{"formula": "Ca₂RhZn₃", "sg": "#166", "xc": "r²SCAN", "E_f [eV per atom]": -0.41}
{"formula": "TiMoGe2Si2", "sg": "Amm2", "xc": "HSE06", "E_f [eV per atom]": -0.31}
{"formula": "Zr2RhZn", "sg": "Fm-3m", "xc": "PBEsol", "E_f [eV per atom]": -0.45}
{"formula": "Pb₃SnSe₄", "sg": "#12", "xc": "GAM", "E_f [eV per atom]": -0.42}
{"formula": "Mg₃Zn₂Ag₃", "sg": "#189", "xc": "TPSS", "remark": "doubtful: it includes the strain energy of another functional's geometry", "E_f [eV per atom]": -0.08}
{"formula": "In₃Ga₂AlSb₆", "sg": "#21", "xc": "mBEEF", "remark": "doubtful: it includes the strain energy of another functional's geometry", "E_f [eV per atom]": -0.20}
{"formula": "MgGa2Si2", "sg": "I4/mmm", "xc": "HSE06", "E_f [eV per atom]": 0.25}
{"formula": "NbSnSSe3", "sg": "P3m1", "xc": "PBEsol", "remark": "doubtful: it includes the strain energy of another functional's geometry", "E_f [eV per atom]": -0.44}
{"formula": "BaIn₂O₂", "sg": "#141", "xc": "r²SCAN", "E_f [eV per atom]": -1.17}
{"formula": "Na₂TiWN₄", "sg": "#82", "xc": "r²SCAN", "E_f [eV per atom]": -0.96}
{"formula": "Rb₂Li₂SrP₂", "sg": "#166", "xc": "r²SCAN", "E_f [eV per atom]": -0.71}
{"formula": "BaBiO₃", "sg": "#146", "xc": "LDA", "remark": "doubtful: it includes the strain energy of another functional's geometry", "E_f [eV per atom]": -2.11}
{"formula": "Heusler ScPt₂In", "xc": "SCAN", "remark": "doubtful: it includes the strain energy of another functional's geometry", "E_f [eV per atom]": -1.09}
{"formula": "Cs₅AuSOSe", "sg": "#99", "xc": "LDA", "E_f [eV per atom]": -1.18}
{"formula": "Pb₄ZnS₅", "sg": "#79", "xc": "PBEsol", "E_f [eV per atom]": -0.53}
{"formula": "TiHf2V", "sg": "F-43m", "xc": "PBEsol", "E_f [eV per atom]": 0.23}
{"formula": "Ta₃V₃N₄", "sg": "#99", "xc": "LDA", "remark": "doubtful: it includes the strain energy of another functional's geometry", "E_f [eV per atom]": -1.24}
{"formula": "Rb₅CuSb₂", "sg": "#166", "xc": "r²SCAN", "E_f [eV per atom]": -0.47}
{"formula": "LaAu₂B₂C", "sg": "#139", "xc": "r2SCAN+rVV10", "E_f [eV per atom]": -0.31}
{"formula": "ZnSnAsSb", "sg": "#160", "xc": "r²SCAN", "E_f [eV per atom]": -0.15}
{"formula": "ZrTiFe₂", "sg": "#123", "xc": "r²SCAN", "E_f [eV per atom]": -0.06}
{"formula": "NbMoSiGe", "sg": "Pmm2", "xc": "HSE06", "E_f [eV per atom]": -0.25}
{"formula": "Fe₃Ir₄Ga", "sg": "#123", "xc": "PBEsol", "E_f [eV per atom]": -0.04}
{"formula": "InAlPSb", "sg": "P2221", "xc": "MACE-MPA-0 (machine-learned potential)", "E_f [eV per atom]": -0.23}